DFT results

1. rhombohedral Ba₄N₂F in R3̄m, No. 166, O_{N}, 1 of 8 replaced: PBEsol DOS near EF (about ±0.4 eV) 0.325 states/eV per atom
2. orthorhombic Rh₃TiZr₂ in Immm, No. 71, neutral Rh_{Zr}, 36 atoms/cell: r2SCAN DOS near EF (about ±0.4 eV) 0.549 states/eV per atom
3. pyrite platinum pernitride, Na_{Pt}, 1 of 8 replaced: PET-OMat-S (machine-learned potential) substitution energy 1.2 eV
4. ZrPd2Zn2 in P4/mbm, (101) surface, 10.6 Å film: HSE06 (remark: doubtful: it includes the strain energy of another functional's geometry) surface formation energy 1.4 J/m^2
5. Pd2Te3 in R-3m, (11-20) surface, 4.0 Å film: HSE06 (remark: doubtful: it includes the strain energy of another functional's geometry) surface formation energy 0.3 J/m^2
6. RhBaTeO₆, (11-20) film, ca. 8 Å thick, in the ordered crystal's own setting: PBEsol total magnetic moment per atom 0.1 Bohr magnetons per atom
7. MgPtPdAl in F-43m, (110) surface, 8.7 Å film: PBEsol workfunction 4.5 eV
8. RuS in P4/nmm: r2SCAN+D3(BJ) volume per atom 18 Å³/atom